PET-OMat-S (machine-learned potential) gives a Mg atom occupying a Ge lattice site in α-GeTe in R3m (1 in every 16 substituted) a substitutional energy of -1.26 eV.
PBEsol predicts that an As atom occupying a N lattice site (next to 1 Mo and 5 Ta) in Ta3MoN4 in P2/m (1 in every 16 substituted) has a substitutional energy of 4.90 eV.
MACE-MPA-0 (machine-learned potential) gives a Sc atom occupying a Zr lattice site in Zr2MoB6 in P6/mmm (1 in every 12 substituted) a substitutional energy of -0.27 eV.
r2SCAN+SOC gives a K atom occupying a Sr lattice site in SrY2Al9 in R-3m (1 in every 4 substituted) a substitutional energy of 1.37 eV.
r2SCAN+rVV10 gives a Cd atom occupying a Sn lattice site (site 1 of 2) in Ni8AgCu4Sn3 in Pmmm (1 in every 6 substituted) a substitutional energy of 0.89 eV.
r2SCAN gives a Pb atom occupying a Ga lattice site in SC16 GaAs in Pa-3 (1 in every 16 substituted) a substitutional energy of 1.27 eV.
PBEsol gives an Au atom occupying a Pt lattice site in PtCu6 in R-3m (1 in every 4 substituted) a substitutional energy of 0.42 eV.
r2SCAN+SOC predicts that a Ta atom occupying a Zr lattice site in LiZrPdAl in F-43m (1 in every 8 substituted) has a substitutional energy of 1.82 eV.
MACE-MPA-0 (machine-learned potential) predicts that a Ga atom occupying an Al lattice site in RhPt2CuAl8 in P422 (1 in every 16 substituted) has a substitutional energy of 0.28 eV.
r2SCAN+D3(BJ)-ATM predicts that an As atom occupying a Se lattice site (site 3 of 7) in TiSn3SSe7 in Pm (1 in every 14 substituted) (remark: doubtful: it includes the strain energy of another functional's geometry) has a substitutional energy of 1.71 eV.
BEEF-vdW predicts that Se substituting for O in Cs3PtO4 in I4/mmm (1 in 16) (remark: doubtful: it includes the strain energy of another functional's geometry) has a substitutional energy of 1.45 eV.
r2SCAN+D3(BJ)-ATM gives a C atom occupying a Se lattice site (6-fold site) in Ti3Se4 in P6_3/m (1 in every 16 substituted) a substitutional energy of 2.20 eV.
optPBE-vdW predicts that Mg substituting for Bi in Bi4Si3O12 in I-43d (1 in 8) (remark: doubtful: it includes the strain energy of another functional's geometry) has a substitutional energy of -0.88 eV.
HSE06 gives a Te atom occupying a Zn lattice site (6-fold site) in ordered inverse spinel Zn2TiO4 (1 in every 8 substituted) a substitutional energy of 5.49 eV.
mBEEF gives an Al atom occupying a Zn lattice site (site 1 of 2) in Au10Zn2Bi in P-1 (1 in every 4 substituted) (remark: doubtful: it includes the strain energy of another functional's geometry) a substitutional energy of -0.97 eV.
SevenNet-0 (machine-learned potential) predicts that a Hf atom occupying a Ca lattice site in Ca2LaAl9 in R-3m (1 in every 8 substituted) has a substitutional energy of 0.25 eV.